BiSbSeTe2 (space group R3m) | PET-MAD-S 1.6+D3(BJ) (machine-learned potential) | shear modulus (Hill average) 19.40 GPa | Young's modulus (Hill average) 48.52 GPa | elastic constant C11 68.28 GPa | elastic constant C12 20.34 GPa | elastic constant C13 19.82 GPa | elastic constant C33 42.58 GPa
TiTaSiGe (space group Pmn2_1, #31) | PET-OMat-S (machine-learned potential) | shear modulus (Hill average) 51.72 GPa | Young's modulus (Hill average) 138.1 GPa
ordered Sb2Se1.5Te1.5 (space group P-1, #2) | MACE-MPA-0+D3(BJ) (machine-learned potential) | shear modulus (Hill average) 14.18 GPa | Young's modulus (Hill average) 37.00 GPa | Poisson's ratio (Hill average) 0.305
SrZrO3 (space group P4/mbm) | MACE-MPA-0+D3(BJ) (machine-learned potential) | shear modulus (Hill average) 89.80 GPa | Young's modulus (Hill average) 224.5 GPa | elastic constant C11 231.0 GPa | elastic constant C12 88.84 GPa | elastic constant C13 95.49 GPa | elastic constant C33 351.7 GPa [experiment: SrZrO3 (perovskite, Pnma): Young's modulus = 170 GPa]
BSb (space group F-43m, #216) | r²SCAN+D3(BJ) | shear modulus (Hill average) 92.44 GPa | Young's modulus (Hill average) 215.1 GPa | elastic constant C11 200.8 GPa | elastic constant C12 59.53 GPa | elastic constant C44 110.7 GPa | Poisson's ratio (Hill average) 0.164
RhCuF8 (space group Imm2) | SevenNet-l3i5 (machine-learned potential) (remark: doubtful: the cell is unstable against strain in DFT) | shear modulus (Hill average) 7.71 GPa | Young's modulus (Hill average) 19.60 GPa
SnGe2SeTe2 (space group P3m1) | PET-OMAD-S (machine-learned potential) | shear modulus (Hill average) 25.48 GPa | Young's modulus (Hill average) 62.93 GPa | elastic constant C11 81.25 GPa | elastic constant C12 20.34 GPa | elastic constant C13 27.03 GPa | elastic constant C33 50.59 GPa
ordered ZnSe0.75Te0.25 (space group P3m1, #156) | PBEsol | shear modulus (Hill average) 26.43 GPa | Young's modulus (Hill average) 69.15 GPa | elastic constant C11 97.83 GPa | elastic constant C12 45.10 GPa
In4GaP2As3 (space group R3m, #160) | PET-OMat-S (machine-learned potential) | shear modulus (Hill average) 28.54 GPa | Young's modulus (Hill average) 72.65 GPa | elastic constant C11 94.69 GPa | elastic constant C12 34.59 GPa | elastic constant C13 28.16 GPa | elastic constant C33 108.2 GPa
AgCuNiSn (space group Pmn21) | MACE-MPA-0 (machine-learned potential) | shear modulus (Hill average) 24.50 GPa | Young's modulus (Hill average) 68.20 GPa | Poisson's ratio (Hill average) 0.392 | longitudinal speed of sound in a polycrystal 3.831 km/s | transverse speed of sound in a polycrystal 1.614 km/s | elastic Debye temperature 218.4 K
SnSi2Ge3 (space group P3m1, #156) | SevenNet-l3i5 (machine-learned potential) | shear modulus (Hill average) 28.45 GPa | Young's modulus (Hill average) 74.70 GPa | elastic constant C11 107.1 GPa | elastic constant C12 48.57 GPa | elastic constant C13 44.06 GPa | elastic constant C33 110.5 GPa
GeSi4C (space group Cm, #8) | PET-MAD-S 1.6 (machine-learned potential) | shear modulus (Hill average) 72.20 GPa | Young's modulus (Hill average) 177.3 GPa